{"formula": "BiTl5Se4", "sg": "C2/m", "xc": "r2SCAN", "remark": "doubtful: it includes the strain energy of another functional's geometry", "enthalpy of formation [eV/atom]": -0.44}
{"formula": "AlBP2", "sg": "Pmn21", "case": "(100) surface, 8.6 Å film", "xc": "r2SCAN+D3(BJ)", "surface energy [J/m2]": 0.85}
{"formula": "PtCu3", "sg": "I4/mmm", "case": "(100) surface, 3.7 Å film", "xc": "HSE06", "density of states within about 0.2 eV of the Fermi energy [states/eV per atom]": 0.333}
{"formula": "D019 Ir3Mo", "case": "Mo-site Ta, 1 of 6 replaced", "xc": "PET-OMat-S (machine-learned potential)", "substitution energy [eV]": -1.30}
{"formula": "In5Ir2Ba(100) slab", "sg": "Immm", "case": "6.5 Å slab", "xc": "r2SCAN", "surface energy [J/m2]": 0.91}
{"formula": "Sn2Nb(101) slab", "sg": "I4/mcm", "case": "6.5 Å slab", "xc": "PBEsol", "remark": "doubtful: the cells may differ in a second way, such as a distortion that only some of them made, so their differences needn't come from the stated change", "density of states within about 0.2 eV of the Fermi energy [states/eV per atom]": 0.772}
{"formula": "Sc3Se2S", "sg": "Immm", "case": "(001) surface, 11.4 Å film", "xc": "LDA", "remark": "doubtful: it includes the strain energy of another functional's geometry", "surface energy [J/m2]": 0.92}
{"formula": "delafossite GaCuO2", "sg": "R-3m", "case": "Ga-site Ru, 25% Ru doping", "xc": "HSE06", "cell parameter a [Å]": 3.028, "unit cell dimension c [Å]": 17.08, "mean distance between the dopant and its 6 nearest neighbours [Å]": 2.052, "volume change per atom [%]": 2.399}
{"formula": "K2AuBr4", "sg": "P4/mmm", "xc": "r2SCAN", "incompressibility [GPa]": 13}
{"formula": "InLaO(100) slab", "sg": "P4/nmm", "case": "6.1 Å slab", "xc": "r2SCAN", "average nearest-neighbor distance [Å]": 2.541, "film thickness t from the outermost nuclear positions [Å]": 4.021, "shortest interatomic distance [Å]": 2.273}
{"formula": "GaIn5P3As3", "sg": "Pm", "case": "In-site Mg (site 2 of 5), 1 of 10 replaced", "xc": "r2SCAN+rVV10", "remark": "doubtful", "total magnetization of the cell [μ_B]": 0.333, "largest single-site spin moment (m_max) [μ_B]": 0.050}
{"formula": "Mg13Ag2", "sg": "P-1", "case": "In substituting for Ag, 1 in 6", "xc": "PBEsol", "density of states within about 0.4 eV of the Fermi energy [states/eV per atom]": 0.370}
{"formula": "MoV3", "sg": "Fm-3m", "xc": "PBEsol", "density of states within about 0.4 eV of the Fermi energy [states/eV per atom]": 1.361}
{"formula": "Al4Ni2MoTi", "sg": "Pmm2", "xc": "r2SCAN+rVV10", "density of states within about 0.4 eV of the Fermi energy [states/eV per atom]": 0.623}
{"formula": "CuAsF5", "sg": "C2/c", "case": "sheet, 1 layer", "xc": "LDA", "remark": "not the ground state; doubtful: the k-points may have missed a band edge, or a crossing of bands", "E_vac − E_CBM [eV]": 7.74}
{"formula": "Pd2Ti", "sg": "C2/m", "xc": "AM05", "density of states within about 0.4 eV of the Fermi energy [states/eV per atom]": 0.647}
{"formula": "AlGa2(001) slab", "sg": "P4/mmm", "case": "6.1 Å slab", "xc": "GAM", "electron work function [eV]": 4.31}
{"formula": "CdZnPtPd3", "sg": "I4/mmm", "xc": "LDA", "remark": "doubtful: it includes the strain energy of another functional's geometry", "enthalpy of formation [eV/atom]": -0.29}
{"formula": "double perovskite NiMnLa2O6(010) slab", "sg": "P21/c", "case": "5.4 Å slab", "xc": "HSEsol", "remark": "doubtful: it includes the strain energy of another functional's geometry", "surface energy [J/m2]": 1.38}
{"formula": "NbSr2N3", "sg": "C2/c", "case": "Nb-site Ir, 1 of 4 replaced", "xc": "HSE06", "cell parameter a [Å]": 5.867, "b-axis lattice constant [Å]": 11.21, "unit cell dimension c [Å]": 12.63, "mean distance between the dopant and its 4 nearest neighbours [Å]": 1.923, "volume change per atom [%]": -2.068}
{"formula": "ZrK2F6(010) slab", "sg": "C2/c", "case": "11.4 Å slab", "xc": "LDA", "valence band maximum below the vacuum level [eV]": 7.41}
{"formula": "AlZn4Ti5", "sg": "P4/mmm", "xc": "PET-OMat-S (machine-learned potential)", "incompressibility [GPa]": 104}
{"formula": "Sn2InY2(100) slab", "sg": "P4/mbm", "case": "7.7 Å slab", "xc": "HSE06", "remark": "doubtful: it includes the strain energy of another functional's geometry", "surface energy [J/m2]": 0.76}
{"formula": "PbHf3", "sg": "P63/mmc", "xc": "HSE06", "calculated band gap [eV]": 0.00}